a-InGaZnO4 at a low density of 4.75 g/cm³, O atom (bonded to 3 In at 2.06 to 2.12 Å), pristine, quenched model 3 | r2SCAN (remark: such values missed their lab check; a learned potential made the glass) | ¹⁷O QCC (C_Q) 4.15 MHz | asymmetry parameter η of the electric field gradient tensor 0.47